Computed values

* clean Si(100) surface with the p(2×2) buckled-dimer reconstruction, recoil ejection of Si from the surface, kick along the outward normal to the Si atom, which has 4 Si-Si bonds to the surface and lies 1.46 Å below the highest atom, 1.18 nm² cell at 0 K, one trajectory after a recoil of 10.49 eV: r2SCAN molecular dynamics increase in potential energy at t = 6.46 fs 1.14 eV, increase in potential energy at t = 13.54 fs 2.70 eV, increase in potential energy at t = 20.03 fs 3.21 eV, increase in potential energy at t = 28.39 fs 4.01 eV, increase in potential energy at t = 37.37 fs 4.94 eV, increase in potential energy at t = 47.3 fs 5.98 eV